First-principles data

Calculations on BGa₅N₆ (P3m1, trigonal) with r2SCAN yield a conduction-band effective mass of 0.22 m_0.

Calculations on AsKS₂ (P3̄m1, trigonal) with PBEsol yield an E_f of -0.57 eV/atom.

Calculations on Cr₂IrRh (P4/mmm, tetragonal) with r2SCAN yield a computed bandgap of 0.00 eV.

Calculations on Au₄BiIn₂Sb (Fmmm, orthorhombic) with LDA (remark: doubtful) yield an electronic density of states near the Fermi level (within about 0.2 eV) of 0.458 states/eV per atom.